{"formula": "ZnAu2Ni", "sg": "P4/mmm", "case": "neutral Zn monovacancy, vs. pure elements, 32 atoms/cell", "xc": "N12", "remark": "doubtful: it includes the strain energy of another functional's geometry", "defect formation energy [eV]": 1.57}
{"formula": "CuScB", "sg": "Cmcm", "case": "neutral Sc monovacancy, vs. pure elements, 30 atoms/cell", "xc": "HSE", "remark": "doubtful: it includes the strain energy of another functional's geometry", "defect formation energy [eV]": 4.46}
{"formula": "double perovskite OsFeCa2O6", "sg": "P21/c", "case": "neutral Ca on the Fe site, vs. pure elements, 40 atoms/cell", "xc": "r²SCAN", "defect formation energy [eV]": -2.28}
{"formula": "Cd3Mg3STe5", "sg": "P3m1", "case": "neutral Cd monovacancy (next to 3 S and 1 Te), vs. pure elements, 48 atoms/cell", "xc": "GGA-PBEsol", "remark": "doubtful", "defect formation energy [eV]": 3.10}
{"formula": "Pt5Mg2Sb", "sg": "Pbam", "case": "neutral Mg monovacancy, vs. pure elements, 32 atoms/cell", "xc": "GGA-PBEsol", "defect formation energy [eV]": 2.19}
{"formula": "Zn2CdBeS4", "sg": "R3m", "case": "neutral Cd on the Zn site (site 2 of 2), vs. pure elements, 32 atoms/cell", "xc": "SevenNet-l3i5 (machine-learned potential)", "defect formation energy [eV]": 0.58}
{"formula": "Al5In2As4Sb3", "sg": "Cm", "case": "neutral As monovacancy (site 4 of 4), vs. pure elements, 42 atoms/cell", "xc": "rMS-RPBEl", "remark": "doubtful: it includes the strain energy of another functional's geometry", "defect formation energy [eV]": 3.68}
{"formula": "Ga2Cu2Y", "sg": "P4/nmm", "case": "neutral Ga monovacancy (5-fold site), vs. pure elements, 30 atoms/cell", "xc": "HSE", "remark": "doubtful: it includes the strain energy of another functional's geometry", "defect formation energy [eV]": 1.89}